* B11 CuTi, (001) surface plane: RPBE DFT-RPBE adsorption energy E_ads of H -0.30 eV
* Rh6SbSn (Fm-3m, No. 225), (111) surface plane: RPBE DFT-RPBE adsorption energy E_ads of H -0.54 eV, DFT-RPBE adsorption energy E_ads of O 0.94 eV, RPBE adsorption energy difference E_ads(H) − E_ads(O) -1.48 eV